PBEsol gives Al3Ga2P2As3(100) surface (Imm2, orthorhombic) (4.0 Å film) (remark: doubtful: it includes the strain energy of another functional's geometry) an E_surf of 0.7 J m⁻².